Task: estimate the r2SCAN result for WTi5 in R32 (on the lattice of WAl5).
Answer: lowest optical phonon at the zone centre (negative if imaginary) 71.90 cm⁻¹

Task: estimate the rev-vdW-DF2+SOC result for La2Fe2O3S2 in I4/mmm.
Answer: magnetic moment 0.85 μB/atom

Q: What does PET-OMAD-S (machine-learned potential) give for ordered Ba0.5Sr0.5CaSi0.75Ge0.25 in I4mm?
A: The lowest optical phonon at the zone centre (negative if imaginary) is 41.92 cm⁻¹.

Task: estimate the PBEsol result for ordered In0.75Al0.25As0.5P0.5 in P3m1 (remark: without LO-TO splitting).
Answer: highest zone-center phonon 356 cm-1